crystal	system	functional	remark	result
free-standing (001) slab of monoclinic (P21/c) Hf0.5Zr0.5O2 with 6 cation layers	Hf and Zr in alternate planes, 2×1 cell, bare, doped with 1 La for Hf and 1 interstitial H per 53 Å² cell, dopants in the second cation layer at the face with the lower vacuum level before doping	PBEsol on r²SCAN+rVV10 geometries	not checked against measurements; includes a move of the H to the surface	solution energy with chemical potentials set by H2O, hexagonal La2O3 and monoclinic HfO2 0.136 eV per La; doping-induced change in the work function difference between faces (initially higher vacuum-level face minus initially lower) 0.28 eV
unsupported 6-cation-layer HfO2 (001) slab cleaved from the antipolar Pbca phase	indexed on a 10.0 × 5.2 × 5.0 Å cell, bare, doped with 1 La for Hf and 1 interstitial H per 52 Å² cell, dopants in the outermost cation layer	r²SCAN on r²SCAN+rVV10 geometries	not checked against measurements	solution energy with chemical potentials set by H2O, hexagonal La2O3 and monoclinic HfO2 -2.300 eV per La; E_vac offset change vs. undoped film (dopant-side face − far face) -1.39 eV